Computed values

* rhombohedral Au3RbSi [R3m], (11-20) surface plane, 10.2 Å film: r2SCAN ionisation energy 3.7 eV
* BeCdSn2As4 [C2]: r2SCAN cell volume per atom 25 Å^3/atom
* 1T-PtSe2 [P-3m1], Zr substituting for Pt, 1 in 9: GFN1-xTB (tight binding) N(E) within ~0.4 eV of E_F 0.316 states/eV per atom
* tetragonal Sn2Pt9Sc [P4/mmm], neutral platinum vacancy (site 3 of 4), 24-atom cell, from the pure elements: PBEsol formation enthalpy 1.2 eV
* tetragonal Pt4Mo5 [I4/mmm], neutral platinum vacancy, 27-atom cell: LDA N(E) within ~0.4 eV of E_F 0.879 states/eV per atom
* orthorhombic Al2CaS2Se2 [Cccm], neutral sulfur vacancy, 56-atom cell, from the pure elements: PET-MAD-S 1.6 (machine-learned potential) formation enthalpy 3.9 eV
* PdZn5 [P-62m], neutral Zn vacancy (next to 2 Pd and 10 Zn), 36-atom cell, Pd-rich: HSE06 (remark: doubtful: it includes the strain energy of another functional's geometry) formation enthalpy 0.4 eV
* rhombohedral Ga3InAsSb3 [R3m]: PET-OMat-S (machine-learned potential) ΔH_f -0.1 eV atom⁻¹
* YIn6 [P4/nbm], (101) surface, 7.7 Å film: LDA WF 4.4 eV
* orthorhombic AlGaCu2S4 [Fmm2]: PBEsol cell volume per atom 18 Å^3/atom
* tetragonal NiFeZr4 [I422], lithium incorporated on the nickel sublattice, 1 in 4: SevenNet-0 (machine-learned potential) energy of substitution 1.7 eV
* trigonal AlWV [P3m1]: MACE-MPA-0 (machine-learned potential) lowest zone-center optical phonon frequency (negative if imaginary) 164.8 1/cm
* tetragonal Hf5Te4 [I4/m], tungsten incorporated on the hafnium sublattice (13-fold site), 1 in 15: SevenNet-0 (machine-learned potential) energy of substitution 1.7 eV
* CaAl2O4 [P21/m], Ce substituting for Ca, 1 in 4: PBEsol+SOC net spin magnetic moment per cell 1.967 μB, maximum site-projected spin moment 1.200 μB, max. abs. orbital moment on a single atom 0.696 μB
* monoclinic ReMo2SSe5 [Cm], 2D sheet, 2 layers: rVV10 (remark: doubtful) WF 4.2 eV
* BaPdGe3, (100) film, about 9 Å thick, with Ni for the outermost Pd: PBEsol WF 3.7 eV